DFT results

Calculations on a neutral Ag vacancy in AgAl2Te4 (P-42m) (28-atom cell, from the pure elements) with mBEEF (remark: doubtful: it includes the strain energy of another functional's geometry) yield an E$_{form}$ of -0.27 eV. Calculations on spinel zinc aluminum selenide with GAM yield a speed of sound (longitudinal, polycrystalline) of 4.636 km/s, a transverse sound velocity v$_t$ of the polycrystalline aggregate of 2.605 km/s and an elastic Debye temperature θ$_D$ of 305.6 K.